DFT results

crystal & space group & system & method & remark & effective mass of electrons [m_0] \\
\hline
Rb2TeBr4I2 & I4/m & - & hybrid DFT (HSE06) & - & 0.57 \\
Cs5HBr4 & I4/mmm & - & DFT (r2SCAN) & - & 0.53 \\
Ga2AlIn2As4Sb & Cm & - & DFT (r2SCAN) & - & 0.04 \\
Ra2IBr7 & P1 & - & DFT (r2SCAN) & doubtful & 1.78 \\
Sr4Ba2N3H3 & C2/m & - & DFT (PBEsol) & - & 0.54 \\
Al4P2BiAs & I-4 & - & DFT (PBEsol) & - & 0.25 \\
ZrNa2Cl6 & R-3 & two-dimensional (2D) nanosheet, layer count 1 & HSE06+D3(BJ) & - & 2.46 \\
Na2KP & Pmmn & - & r²SCAN+rVV10 & - & 0.15 \\